Zn2TiO4 (P4322), Nb on Ti's site | HSE06 (remark: further charges may be stable) | (1+/0) thermodynamic transition level above the valence band edge 3.55 eV | (1+/0) thermodynamic transition level below the conduction band edge 0.61 eV
Sn$_{2}$TeSe$_{6}$ (C2/m, monoclinic), point defect Sb$_{\mathrm{Te}}$ | r²SCAN+rVV10 with HSE06 band edges | (1+/0) thermodynamic transition level above the valence band edge 0.12 eV | (1+/0) thermodynamic transition level below the conduction band edge 0.47 eV | (0/1-) thermodynamic transition level above the valence band edge 0.22 eV | (0/1-) thermodynamic transition level below the conduction band edge 0.38 eV
Al$_{2}$TeSe$_{2}$ (I4$_{1}$md, tetragonal), point defect V$_{\mathrm{Te}}$ | DD-RSH-CAM (remark: further charges may be stable) | (2+/0) thermodynamic transition level above the valence band edge 0.84 eV | (2+/0) thermodynamic transition level below the conduction band edge 2.94 eV | (0/1-) thermodynamic transition level above the valence band edge 2.75 eV | (0/1-) thermodynamic transition level below the conduction band edge 1.04 eV | (1-/2-) thermodynamic transition level above the valence band edge 3.13 eV | (1-/2-) thermodynamic transition level below the conduction band edge 0.65 eV
sapphire (aluminium oxide), Hf$_{\mathrm{Al}}$-La$_{\mathrm{Al}}$ pair | r2SCAN | (2+/1+) thermodynamic transition level above the valence band edge -0.09 eV | (1+/0) thermodynamic transition level above the valence band edge 5.76 eV | (0/1-) thermodynamic transition level above the valence band edge 6.55 eV
BaPbF6 (R-3), interstitial H | r²SCAN with HSE06 band edges | (1+/1-) thermodynamic transition level above the valence band edge 4.19 eV | (1+/1-) thermodynamic transition level below the conduction band edge 1.17 eV
ordered Hf$_{0.5}$Zr$_{0.5}$O$_{2}$ (Pc, monoclinic), point defect Sc$_{\mathrm{Hf}}$, compositionally ordered alloy | HSE06 | (0/1-) thermodynamic transition level above the valence band edge 0.72 eV | (0/1-) thermodynamic transition level below the conduction band edge 4.87 eV
Ba6SrZr(BO3)6 (R-3), O vacancy, site 18f at 0.01 0.26 0.2 | HSE06 | (2+/0) thermodynamic transition level above the valence band edge 3.81 eV | (2+/0) thermodynamic transition level below the conduction band edge 2.07 eV | (0/1-) thermodynamic transition level above the valence band edge 5.36 eV | (0/1-) thermodynamic transition level below the conduction band edge 0.51 eV
β-Ga2Se3 (Cc), interstitial Se | r²SCAN with HSE06 band edges (remark: further charges may be stable) | (2+/1+) thermodynamic transition level above the valence band edge 0.44 eV | (2+/1+) thermodynamic transition level below the conduction band edge 1.67 eV | (1+/0) thermodynamic transition level above the valence band edge 0.54 eV | (1+/0) thermodynamic transition level below the conduction band edge 1.57 eV | (0/2-) thermodynamic transition level above the valence band edge 1.99 eV | (0/2-) thermodynamic transition level below the conduction band edge 0.12 eV
ordered AgIn$_{0.5}$Al$_{0.5}$O$_{2}$ (P$\bar{3}$m1, trigonal), point defect In$_{\mathrm{Ag}}$ | r²SCAN with HSE06 band edges (remark: further charges may be stable) | (2+/1+) thermodynamic transition level above the valence band edge 0.94 eV | (2+/1+) thermodynamic transition level below the conduction band edge 1.10 eV | (1+/0) thermodynamic transition level above the valence band edge 1.34 eV | (1+/0) thermodynamic transition level below the conduction band edge 0.70 eV
α-bismuth tetratitanate, point defect N$_{\mathrm{O}}$, frac. coords [0.18, 0.26, 0.72], Wyckoff symbol 8f | r²SCAN with HSE06 band edges | (3+/2+) thermodynamic transition level above the valence band edge 1.37 eV | (3+/2+) thermodynamic transition level below the conduction band edge 2.23 eV
ordered ZnTe$_{0.25}$Se$_{0.75}$ (P$\bar{4}$3m, cubic), point defect N$_{\mathrm{Se}}$ | HSE06 | (0/1-) thermodynamic transition level above the valence band edge 0.10 eV | (0/1-) thermodynamic transition level below the conduction band edge 2.03 eV
MgHg$_{2}$S$_{3}$ (Cmc2$_{1}$, orthorhombic), point defect Hg$_{\mathrm{i}}$ | r²SCAN+rVV10 with HSE06 band edges (remark: further charges may be stable) | (2+/0) thermodynamic transition level above the valence band edge 1.69 eV | (2+/0) thermodynamic transition level below the conduction band edge 0.06 eV